Simulation summary

| formula | symmetry | system | theory | remark | highest zone-center phonon frequency [cm⁻¹] |
|---|---|---|---|---|---|
| ordered In₀.₂₅Al₀.₇₅N | Pmm2 | - | r²SCAN+D3(BJ)-ATM | without LO-TO splitting | 761 |
| LaPtAsO | P4/nmm | - | MACE-MPA-0 (machine-learned potential) | without LO-TO splitting | 384 |
| In₄N₂PAs | Pm | +2.25% shear strain between [010] and [001] | DFT-PBEsol | without LO-TO splitting | 490 |
| CdAgLaSb₂ | P3m1 | +1.5% shear strain between [11-20] and [1-100] | DFT-HSE06 | without LO-TO splitting | 141 |
| AlB₂P₂As | I4̄m2 | - | DFT-r2SCAN | without LO-TO splitting | 703 |
| Be₃Zn₂Te₅ | I4̄m2 | - | DFT-r2SCAN | without LO-TO splitting | 497 |
| PtS | P42/mmc | -1% uniaxial strain along [100] | GFN1-xTB (tight binding) | without LO-TO splitting | 370 |
| GaCoRe₂ | F4̄3m | on the lattice of Mn2CoGa | DFT-PBEsol | without LO-TO splitting | 291 |
| W | Pm-3n | - | PET-OMat-S (machine-learned potential) | without LO-TO splitting | 236 |
| dihafnium silicide (Hf₂Si) | I4/mcm | +1% uniaxial strain along [110] | PET-MAD-S 1.6 (machine-learned potential) | without LO-TO splitting | 323 |
| SnZr₂Mg | P4/mmm | - | optB86b-vdW | without LO-TO splitting | 265 |
| Ni3Sn-type Rh₃Mo | - | - | DFT-PBEsol | without LO-TO splitting | 244 |
| arsenic(III) selenide (As₂Se₃) | Pnma | on the lattice of As2S3 | PET-OMat-S+D3(BJ) (machine-learned potential) | without LO-TO splitting | 257 |
| Sc4PdNi2Cu | R-3m | +4.5% shear strain between [0001] and [1-100] | DFT-HSE06 | without LO-TO splitting | 276 |
| ordered HgSe₀.₇₅Te₀.₂₅ | Pmm2 | - | PET-OMat-S (machine-learned potential) | without LO-TO splitting | 155 |
| Mo₂ZrSe₈ | C2/m | - | rVV10 | without LO-TO splitting | 310 |
| Sr2N2Cl | C2/c | - | DFT-PBEsol | without LO-TO splitting | 1292 |
| Hf₃TeSe₅ | P31m | - | rev-vdW-DF2 | without LO-TO splitting | 213 |
| arsenopyrite-type FeAsSe | - | - | DFT-r2SCAN | without LO-TO splitting | 347 |
| MgBa₃O | Pm3̄m | -2% biaxial strain in the (001) plane | DFT-r2SCAN | without LO-TO splitting | 152 |
| CuAgPt | P3m1 | - | SevenNet-l3i5 (machine-learned potential) | without LO-TO splitting | 210 |
| AsGa3N4 | R3m | - | DFT-HSE06 | without LO-TO splitting | 639 |
| HfLu₂N₃ | P3̄m1 | on the lattice of Y2HfN3 | PET-OMat-S (machine-learned potential) | without LO-TO splitting | 478 |
| ordered Sn₀.₁₂₅Si₀.₈₇₅ | Cm | +0.8% biaxial strain in the (001) plane | GFN1-xTB (tight binding) | without LO-TO splitting | 463 |